half-Heusler TiNiGe (space group F-43m) / DFT (LDA) (remark: without LO-TO splitting) / highest zone-center phonon frequency 297 cm-1